Simulation summary

[PBE0-D3(BJ)] the gas-phase reaction In(Me-amd) + H2O → In(OH) + HMe-amd, Me-amd: N,N'-dimethylacetamidinato (remark: not checked against measurements; the saddle lies below the separated products; the reactants first form a complex; the barrier from the reactants' complex may be much higher): ΔH‡ (298 K), one step, relative to separated reactants = -29.4 kJ mol⁻¹, ΔS^‡ of the elementary step at 298 K and 1 bar, vs. separated reactants = -163 J/(mol K)
[PBE0-D3(BJ)] gas-phase reaction Zn(C2H5)I → ZnHI + C2H4 (remark: the same calculation in ωB97M-V missed its lab check on main-group barriers): single-step activation enthalpy at 298 K = 204.0 kJ mol⁻¹, one-step entropy of activation (298 K, 1 bar) = -9 J/(mol K)
[r2SCAN-D4//ωB97X-D3(BJ)] the gas-phase ligand exchange MoBr4 + SiH2Cl2 → MoBr3Cl + SiH2BrCl (remark: not checked against measurements): activation enthalpy at 298 K relative to the separated reactants on the triplet surface = 79.0 kJ mol⁻¹
[ωB97M-V//ωB97X-D3(BJ)] gas-phase ligand exchange Cu(dmap)2 + SiH2Cl2 → Cu(dmap)Cl + SiH2ClOCH(CH2N(CH3)2)(CH3), dmap: 1-dimethylamino-2-propoxide (remark: not checked against measurements; the saddle lies below the separated products): enthalpy of activation at 298 K (doublet pathway, from separated reactants) = -51.8 kJ mol⁻¹